{"compound": "La4SnBiSe2", "space_group": "P2/m, #10", "method": "r²SCAN+rVV10", "plasma frequency [eV]": 3.02, "RMS Fermi velocity [×10⁵ m/s]": 5.97, "ρ0 × λ [×10⁻¹⁶ Ω m²]": 32.3, "lowest free-carrier plasma energy [eV]": 2.98, "largest intraband plasma frequency [eV]": 3.04, "ρλ product along the best axis [×10⁻¹⁶ Ω m²]": 31.5}
{"compound": "Sr3Zn2In", "space_group": "P4/mmm", "method": "r2SCAN", "plasma frequency [eV]": 4.65, "RMS Fermi velocity [×10⁵ m/s]": 6.54, "ρ0 × λ [×10⁻¹⁶ Ω m²]": 16.3, "lowest free-carrier plasma energy [eV]": 4.14, "largest intraband plasma frequency [eV]": 4.89, "ρλ product along the best axis [×10⁻¹⁶ Ω m²]": 14.2}
{"compound": "LaMnSi2", "space_group": "Cmcm, #63", "method": "r2SCAN", "plasma frequency [eV]": 2.32, "RMS Fermi velocity [×10⁵ m/s]": 3.29, "ρ0 × λ [×10⁻¹⁶ Ω m²]": 33.3, "lowest free-carrier plasma energy [eV]": 1.78, "largest intraband plasma frequency [eV]": 2.77, "ρλ product along the best axis [×10⁻¹⁶ Ω m²]": 26.4}
{"compound": "BaPd3Si2", "space_group": "P6/mmm, #191", "method": "r2SCAN", "plasma frequency [eV]": 4.19, "RMS Fermi velocity [×10⁵ m/s]": 4.66, "ρ0 × λ [×10⁻¹⁶ Ω m²]": 14.8, "lowest free-carrier plasma energy [eV]": 3.84, "largest intraband plasma frequency [eV]": 4.81, "ρλ product along the best axis [×10⁻¹⁶ Ω m²]": 14.2}
{"compound": "La3SbAsO", "space_group": "P21/m, #11", "method": "r²SCAN+rVV10", "plasma frequency [eV]": 2.06, "RMS Fermi velocity [×10⁵ m/s]": 3.49, "ρ0 × λ [×10⁻¹⁶ Ω m²]": 43.6, "lowest free-carrier plasma energy [eV]": 1.47, "largest intraband plasma frequency [eV]": 2.30, "ρλ product along the best axis [×10⁻¹⁶ Ω m²]": 35.8}
{"compound": "Sc6Ni5Ir", "space_group": "Cmmm, #65", "method": "r2SCAN", "plasma frequency [eV]": 5.36, "RMS Fermi velocity [×10⁵ m/s]": 5.26, "ρ0 × λ [×10⁻¹⁶ Ω m²]": 9.22, "lowest free-carrier plasma energy [eV]": 5.24, "largest intraband plasma frequency [eV]": 5.43, "ρλ product along the best axis [×10⁻¹⁶ Ω m²]": 8.84}
{"compound": "BaAuGe", "space_group": "P-6m2", "method": "r2SCAN", "plasma frequency [eV]": 4.07, "RMS Fermi velocity [×10⁵ m/s]": 4.82, "ρ0 × λ [×10⁻¹⁶ Ω m²]": 17.2, "lowest free-carrier plasma energy [eV]": 1.71, "largest intraband plasma frequency [eV]": 4.84, "ρλ product along the best axis [×10⁻¹⁶ Ω m²]": 12.9}
{"compound": "CrRh3", "space_group": "Pm-3m, #221", "method": "r2SCAN", "plasma frequency [eV]": 6.54, "RMS Fermi velocity [×10⁵ m/s]": 4.79, "ρ0 × λ [×10⁻¹⁶ Ω m²]": 6.10}
{"compound": "MgZr2Rh2", "space_group": "Immm, #71", "method": "r2SCAN", "plasma frequency [eV]": 4.20, "RMS Fermi velocity [×10⁵ m/s]": 4.29, "ρ0 × λ [×10⁻¹⁶ Ω m²]": 12.9, "lowest free-carrier plasma energy [eV]": 3.66, "largest intraband plasma frequency [eV]": 4.57, "ρλ product along the best axis [×10⁻¹⁶ Ω m²]": 11.2}
{"compound": "Ti2PdN", "space_group": "Cmcm, #63", "method": "r2SCAN", "plasma frequency [eV]": 3.63, "RMS Fermi velocity [×10⁵ m/s]": 3.74, "ρ0 × λ [×10⁻¹⁶ Ω m²]": 14.7, "lowest free-carrier plasma energy [eV]": 2.63, "largest intraband plasma frequency [eV]": 4.31, "ρλ product along the best axis [×10⁻¹⁶ Ω m²]": 11.3}
{"compound": "Sr3Ni4In4", "space_group": "I-43m, #217", "method": "r2SCAN", "plasma frequency [eV]": 2.62, "RMS Fermi velocity [×10⁵ m/s]": 3.29, "ρ0 × λ [×10⁻¹⁶ Ω m²]": 24.4}
{"compound": "Sc4In", "space_group": "I4/mmm", "method": "r2SCAN", "plasma frequency [eV]": 2.54, "RMS Fermi velocity [×10⁵ m/s]": 3.32, "ρ0 × λ [×10⁻¹⁶ Ω m²]": 27.1, "lowest free-carrier plasma energy [eV]": 1.11, "largest intraband plasma frequency [eV]": 3.01, "ρλ product along the best axis [×10⁻¹⁶ Ω m²]": 19.8}
{"compound": "Sr2InSn4", "space_group": "P21/m, #11", "method": "r2SCAN", "plasma frequency [eV]": 3.07, "RMS Fermi velocity [×10⁵ m/s]": 5.48, "ρ0 × λ [×10⁻¹⁶ Ω m²]": 31.3, "lowest free-carrier plasma energy [eV]": 1.99, "largest intraband plasma frequency [eV]": 3.50, "ρλ product along the best axis [×10⁻¹⁶ Ω m²]": 24.9}
{"compound": "NiRu2Ga3", "space_group": "P4/mmm, #123", "method": "r2SCAN", "plasma frequency [eV]": 5.25, "RMS Fermi velocity [×10⁵ m/s]": 5.51, "ρ0 × λ [×10⁻¹⁶ Ω m²]": 10.8, "lowest free-carrier plasma energy [eV]": 3.74, "largest intraband plasma frequency [eV]": 5.86, "ρλ product along the best axis [×10⁻¹⁶ Ω m²]": 8.45}
{"compound": "Zr5Sn3", "space_group": "P63/mcm", "method": "r2SCAN", "plasma frequency [eV]": 2.46, "RMS Fermi velocity [×10⁵ m/s]": 3.41, "ρ0 × λ [×10⁻¹⁶ Ω m²]": 29.5, "lowest free-carrier plasma energy [eV]": 2.10, "largest intraband plasma frequency [eV]": 3.07, "ρλ product along the best axis [×10⁻¹⁶ Ω m²]": 20.1}
{"compound": "RhPd3Ge4", "space_group": "Pm, #6", "method": "r2SCAN", "plasma frequency [eV]": 4.22, "RMS Fermi velocity [×10⁵ m/s]": 6.62, "ρ0 × λ [×10⁻¹⁶ Ω m²]": 19.1, "lowest free-carrier plasma energy [eV]": 3.09, "largest intraband plasma frequency [eV]": 4.84, "ρλ product along the best axis [×10⁻¹⁶ Ω m²]": 15.6}
{"compound": "Mg2MnNi3", "space_group": "P63/mmc", "method": "r2SCAN", "plasma frequency [eV]": 3.88, "RMS Fermi velocity [×10⁵ m/s]": 4.25, "ρ0 × λ [×10⁻¹⁶ Ω m²]": 15.2, "lowest free-carrier plasma energy [eV]": 3.71, "largest intraband plasma frequency [eV]": 3.96, "ρλ product along the best axis [×10⁻¹⁶ Ω m²]": 15.1}
{"compound": "CaPdIn5", "space_group": "P4/mmm, #123", "method": "r2SCAN", "plasma frequency [eV]": 5.76, "RMS Fermi velocity [×10⁵ m/s]": 9.34, "ρ0 × λ [×10⁻¹⁶ Ω m²]": 14.9, "lowest free-carrier plasma energy [eV]": 5.04, "largest intraband plasma frequency [eV]": 6.08, "ρλ product along the best axis [×10⁻¹⁶ Ω m²]": 13.6}
{"compound": "Na3Hg2IrO6", "space_group": "C2/m", "method": "r2SCAN", "plasma frequency [eV]": 0.77, "RMS Fermi velocity [×10⁵ m/s]": 2.78, "ρ0 × λ [×10⁻¹⁶ Ω m²]": 254, "lowest free-carrier plasma energy [eV]": 0.03, "largest intraband plasma frequency [eV]": 1.24, "ρλ product along the best axis [×10⁻¹⁶ Ω m²]": 103}
{"compound": "Zr4TiNi", "space_group": "P4/mcc, #124", "method": "r2SCAN", "plasma frequency [eV]": 2.20, "RMS Fermi velocity [×10⁵ m/s]": 1.60, "ρ0 × λ [×10⁻¹⁶ Ω m²]": 18.6, "lowest free-carrier plasma energy [eV]": 1.89, "largest intraband plasma frequency [eV]": 2.71, "ρλ product along the best axis [×10⁻¹⁶ Ω m²]": 13.6}
{"compound": "Y3Au2In4", "space_group": "C2/m, #12", "method": "r2SCAN", "plasma frequency [eV]": 2.97, "RMS Fermi velocity [×10⁵ m/s]": 4.36, "ρ0 × λ [×10⁻¹⁶ Ω m²]": 26.0, "lowest free-carrier plasma energy [eV]": 2.49, "largest intraband plasma frequency [eV]": 3.69, "ρλ product along the best axis [×10⁻¹⁶ Ω m²]": 17.6}
{"compound": "ZrGaH", "space_group": "Pnma", "method": "r2SCAN", "plasma frequency [eV]": 2.97, "RMS Fermi velocity [×10⁵ m/s]": 5.62, "ρ0 × λ [×10⁻¹⁶ Ω m²]": 33.4, "lowest free-carrier plasma energy [eV]": 2.52, "largest intraband plasma frequency [eV]": 3.30, "ρλ product along the best axis [×10⁻¹⁶ Ω m²]": 29.8}
{"compound": "CrCoNiGa", "space_group": "F-43m, #216", "method": "r2SCAN", "plasma frequency [eV]": 2.17, "RMS Fermi velocity [×10⁵ m/s]": 2.15, "ρ0 × λ [×10⁻¹⁶ Ω m²]": 24.5, "transport spin polarisation [%]": 76}
{"compound": "Ta2MnAl3", "space_group": "R-3m, #166", "method": "r2SCAN", "plasma frequency [eV]": 2.07, "RMS Fermi velocity [×10⁵ m/s]": 2.24, "ρ0 × λ [×10⁻¹⁶ Ω m²]": 28.2, "lowest free-carrier plasma energy [eV]": 2.02, "largest intraband plasma frequency [eV]": 2.17, "ρλ product along the best axis [×10⁻¹⁶ Ω m²]": 25.7}
{"compound": "Sr3Ni3Ga8", "space_group": "Immm", "method": "r2SCAN", "plasma frequency [eV]": 3.32, "RMS Fermi velocity [×10⁵ m/s]": 5.43, "ρ0 × λ [×10⁻¹⁶ Ω m²]": 25.6, "lowest free-carrier plasma energy [eV]": 2.98, "largest intraband plasma frequency [eV]": 3.81, "ρλ product along the best axis [×10⁻¹⁶ Ω m²]": 18.1}
{"compound": "Ba2Ag4Zn3Sn", "space_group": "P-4m2, #115", "method": "r2SCAN", "plasma frequency [eV]": 3.66, "RMS Fermi velocity [×10⁵ m/s]": 5.37, "ρ0 × λ [×10⁻¹⁶ Ω m²]": 21.9, "lowest free-carrier plasma energy [eV]": 2.76, "largest intraband plasma frequency [eV]": 4.03, "ρλ product along the best axis [×10⁻¹⁶ Ω m²]": 17.8}
{"compound": "Ag2Zn6Al", "space_group": "C2/c, #15", "method": "r2SCAN", "plasma frequency [eV]": 5.17, "RMS Fermi velocity [×10⁵ m/s]": 8.89, "ρ0 × λ [×10⁻¹⁶ Ω m²]": 17.4, "lowest free-carrier plasma energy [eV]": 4.75, "largest intraband plasma frequency [eV]": 5.59, "ρλ product along the best axis [×10⁻¹⁶ Ω m²]": 15.6}
{"compound": "TiZnAl2", "space_group": "P4/mmm, #123", "method": "r2SCAN", "plasma frequency [eV]": 5.14, "RMS Fermi velocity [×10⁵ m/s]": 7.17, "ρ0 × λ [×10⁻¹⁶ Ω m²]": 14.3, "lowest free-carrier plasma energy [eV]": 5.01, "largest intraband plasma frequency [eV]": 5.39, "ρλ product along the best axis [×10⁻¹⁶ Ω m²]": 13.1}
{"compound": "TiMnGe", "space_group": "P-62m, #189", "method": "r2SCAN", "plasma frequency [eV]": 2.19, "RMS Fermi velocity [×10⁵ m/s]": 2.82, "ρ0 × λ [×10⁻¹⁶ Ω m²]": 32.1, "lowest free-carrier plasma energy [eV]": 1.55, "largest intraband plasma frequency [eV]": 3.10, "ρλ product along the best axis [×10⁻¹⁶ Ω m²]": 17.6}
{"compound": "LaGd2Mg3Ir3", "space_group": "Amm2, #38", "method": "r2SCAN", "plasma frequency [eV]": 2.42, "RMS Fermi velocity [×10⁵ m/s]": 3.33, "ρ0 × λ [×10⁻¹⁶ Ω m²]": 32.2, "lowest free-carrier plasma energy [eV]": 2.06, "largest intraband plasma frequency [eV]": 2.83, "ρλ product along the best axis [×10⁻¹⁶ Ω m²]": 25.5}
{"compound": "Ni2GaAl4", "space_group": "R-3m, #166", "method": "r2SCAN", "plasma frequency [eV]": 6.50, "RMS Fermi velocity [×10⁵ m/s]": 7.90, "ρ0 × λ [×10⁻¹⁶ Ω m²]": 9.66, "lowest free-carrier plasma energy [eV]": 4.83, "largest intraband plasma frequency [eV]": 7.19, "ρλ product along the best axis [×10⁻¹⁶ Ω m²]": 8.21}
{"compound": "MnCoGe4", "space_group": "I4/m, #87", "method": "r2SCAN", "plasma frequency [eV]": 2.82, "RMS Fermi velocity [×10⁵ m/s]": 4.56, "ρ0 × λ [×10⁻¹⁶ Ω m²]": 30.9, "lowest free-carrier plasma energy [eV]": 2.71, "largest intraband plasma frequency [eV]": 2.88, "ρλ product along the best axis [×10⁻¹⁶ Ω m²]": 30.1}